Calculated properties

compound; space group; functional; enthalpy of mixing ΔH_mix from the C2/m end members BaAs2P and BaSb2P [meV/atom]
Ba2SbAs3P2; P1; PBEsol; 9.856